- antiperovskite SnCa₃O (space group Pm-3m, #221), Na atom occupying a Ca lattice site (NaCa), x_Na = 16.7%: HSE06 hybrid DFT calculated occupied-unoccupied gap 0.000 eV
- Ga₃Ni₂Ca₃ (space group P-1, #2), neutral Ca vacancy (VCa) (14-fold site), supercell size: 32 atoms, reference: pure elements: HSE06 hybrid DFT (remark: doubtful: it includes the strain energy of another functional's geometry) defect formation energy 2.25 eV
- Mo₂WTa₃ (space group P4/mmm, #123): SevenNet-0 (machine-learned potential) mean atomic volume 17.0 A^3/atom
- InPd₂Ce(10-10) surface (space group P6₃/mmc, #194), 4.0 Å thick layer: r2SCAN meta-GGA electronic DOS in a window of about ±0.2 eV centered on the Fermi energy 0.778 states/eV per atom, near-EF spin polarization 14.77 %, maximum atom-resolved spin moment 1.056 μB
- Sn₇In₂ (space group P-31m, #162): vdW-DF-cx (remark: doubtful: it includes the strain energy of another functional's geometry) ΔHf -0.01 eV per atom
- Mn₃Si (space group P4/mmm, #123): DFT (PBEsol) (remark: doubtful: a label or description may not fit the structure that was computed) maximum atom-resolved spin moment 1.751 μB [measured: Mn3Si (D0_3, Fm-3m): ordered moment = 0.19 μB (for Mn, 4.2 K, B/D sites)]
- double perovskite WMgCa₂O₆: HSE06 hybrid DFT calculated VBM–CBM gap 4.94 eV
- Pd₂Y₇S₂, thin film exposing the (010) face, ≈15-Å-thick layer, indices in the ordered crystal's lattice basis: SG4 electronic DOS in a window of about ±0.2 eV centered on the Fermi energy 1.087 states/eV per atom
- ZnPt₃Ba₂Si₄ (space group P-4m2, #115), neutral Zn antisite on the Pt site (ZnPt) (5-fold site), 30 atoms/cell: HSE06 hybrid DFT electronic DOS in a window of about ±0.4 eV centered on the Fermi energy 0.356 states/eV per atom
- NiGeO₃ (space group R-3, #148): HSE03 calculated VBM–CBM gap 4.48 eV
- CuYSTe (space group P2₁/c, #14): optB88-vdW (remark: doubtful: it includes the strain energy of another functional's geometry) ΔHf -1.30 eV per atom
- Mo₄Nb₃ (space group R-3, #148): MACE-MPA-0 (machine-learned potential) ΔHf -0.11 eV per atom